Simulation summary

| compound | functional | remark | result |
|---|---|---|---|
| ScPd3(111) on a ZnPtF6(01-12) substrate | r2SCAN+rVV10 with HSE06 band edges | this method failed a lab check: a barrier's change between two metals on one substrate | electron barrier 0.608 eV; hole barrier 3.66 eV |
| Fd-3m MgIn2S4(100) on F-43m GaAs(100) | r2SCAN+rVV10 | - | shortest distance across 2.32 Å; interface dipole 0.326 eV |
| P42/mnm GeO2(110) on Pna21 BiInO3(010) | r2SCAN+rVV10 | - | work of separation 2.07 J/m²; shortest distance across 1.81 Å; interface dipole 1.75 eV |
| ZnPdF6(0001) deposited on SnSe2(0001) | r2SCAN+rVV10 with HSE06 band edges | - | valence offset (film less substrate) -3.13 eV; conduction offset (film less substrate) -0.496 eV |
| Sn(100)/Al(110), fit 2 | r2SCAN+rVV10 | - | work of separation 1.26 J/m²; shortest distance across 2.71 Å; contact potential 0.00152 eV |
| TbZn(110)/V(110) | r2SCAN+rVV10 | - | work of separation 3.15 J/m²; shortest distance across 2.67 Å; contact potential -1.34 eV |
| CoSi(111)/Na2Se(111) | r2SCAN+rVV10 | - | shortest distance across 2.42 Å; interface dipole 2.07 eV |
| AlAs(110)/Ca2V2O7(001) | r2SCAN+rVV10 | - | work of separation 0.841 J/m²; shortest distance across 1.80 Å; interface dipole 1.47 eV |
| Al0.25Ga0.75As0.8125P0.1875/AlAs on GaAs(001) | HSE06 + SOC | - | electron barrier from the first layer into the second -0.178 eV; hole barrier from the first layer into the second 0.382 eV; calculated first layer's gap 1.77 eV; calculated second layer's gap 1.97 eV |
| CaMg2As2(0001)/ZnGeO3(0001) | r2SCAN+rVV10 | - | work of separation 1.35 J/m²; shortest distance across 2.02 Å; interface dipole -0.200 eV |
| LiGa(100) on a HfGeO4(001) substrate | r2SCAN+rVV10 with HSE06 band edges | this method failed a lab check: a barrier's change between two metals on one substrate | electron barrier 1.20 eV; hole barrier 5.04 eV |
| ScAlN2(110) [wurtzite (10-10)]/AlSb(110) | r2SCAN+rVV10 | - | work of separation 1.12 J/m²; shortest distance across 1.89 Å; interface dipole -2.09 eV |
| P-4m2 Ga2AsP(100) [zincblende (110)] on P-4m2 InGaP2(100) [zincblende (110)] | r2SCAN+rVV10 with HSE06 band edges | - | valence offset (film less substrate) 0.187 eV; conduction offset (film less substrate) 0.166 eV |
| bilayer RhNiTe4 | r2SCAN+rVV10 | this method failed a lab check: work of separation | work of separation 0.734 J/m² |
| Sr(10-11) on an InGaP2(112) [zincblende (110)] substrate | r2SCAN+rVV10 with HSE06 band edges | this method failed a lab check: a barrier's change between two metals on one substrate | electron barrier 0.588 eV; hole barrier 1.19 eV |
| Ru(0001) coating on ZrO2(210) (polar orthorhombic hafnia structure) | r2SCAN+rVV10 | this method failed a lab check: a work of adhesion's change between two substrates | work of separation 1.34 J/m²; work of adhesion (at most twice the metal's surface energy) 1.34 J/m²; contact angle 126 degrees |
| In2Si2O7(010)/AgGaSe2(110), fit 2 | r2SCAN+rVV10 | - | work of separation 1.09 J/m²; shortest distance across 1.82 Å; interface dipole -0.793 eV |
| PtSr electrode on amorphous SiO2 | DFT-r2SCAN | a learned potential made the glass | effective work function 3.05 eV; work function of the parted electrode 2.41 eV; unrelaxed work of separation 1.96 J/m² |
| Fe3Si(110)/GaAs(110) | r2SCAN+rVV10 | - | shortest distance across 2.37 Å; interface dipole 0.684 eV |
| Au(001) coating on PbF2(111) (fluorite type) | r2SCAN+rVV10 | this method failed a lab check: a work of adhesion's change between two substrates | work of separation 0.600 J/m²; work of adhesion (at most twice the metal's surface energy) 0.595 J/m²; contact angle 125 degrees |
| Cu2MgSiSe4(010) deposited on hexagonal CdS(10-10) | r2SCAN+rVV10 with HSE06 band edges | - | valence offset (film less substrate) 0.599 eV; conduction offset (film less substrate) 0.524 eV |
| PbSe(100)/BaAl2O4(0001), fit 2 | r2SCAN+rVV10 | - | work of separation 0.954 J/m²; shortest distance across 2.44 Å; interface dipole 0.457 eV |
| PtTe2/MoS2 bilayer | r2SCAN+rVV10 | - | binding energy 16.1 meV/Å²; spacing 3.55 Å; interface dipole -0.0961 eV |
| P-1 Ca2V2O7(001) on P63/mmc WSe2(0001) | r2SCAN+rVV10 | - | work of separation 0.350 J/m²; shortest distance across 2.90 Å; interface dipole -0.0162 eV |
| Ti2GaC(10-10)/AgInSe2(101) | r2SCAN+rVV10 | this method failed a lab check: work of separation | work of separation 1.44 J/m² |
| junction between β-(AlxGa1−x)2O3 (x = 0.125) and β-(AlxGa1−x)2O3 (x = 0.375) on β-Al0.75Ga1.25O3(001) | a dielectric-dependent hybrid + SOC | - | electron barrier from the first layer into the second 0.471 eV; calculated first layer's gap 5.41 eV; calculated second layer's gap 5.94 eV |
| Bi2Te2Se(0001)/hexagonal CdSe(0001)A | r2SCAN+rVV10 | - | work of separation 0.177 J/m²; shortest distance across 2.75 Å; interface dipole -0.0368 eV |
| CsBr(110)/ZnTe(110) | r2SCAN+rVV10 | - | work of separation 0.224 J/m²; shortest distance across 3.97 Å; interface dipole -0.180 eV |
| CuSe2(101)/Tb(0001) | r2SCAN+rVV10 | - | work of separation 3.99 J/m²; shortest distance across 2.66 Å; contact potential 1.84 eV |
| single-layer ZrSe2/Au(111) interface | r2SCAN+rVV10 | - | unrelaxed work of separation 0.643 J/m²; spacing 2.75 Å; work function of the contact 5.27 eV; change of vacuum level on adding the sheet -0.177 eV |
| single-layer MoTe2/Cu(111) interface | r2SCAN+rVV10 with HSE06 band edges | this method failed a lab check: a barrier's change between two contacts, against spectra | electron barrier 0.556 eV; hole barrier 0.820 eV |
| AlGaN2(100) [wurtzite (11-20)] deposited on LaN(100) | r2SCAN+rVV10 with HSE06 band edges | - | valence offset (film less substrate) -0.706 eV; conduction offset (film less substrate) 3.04 eV |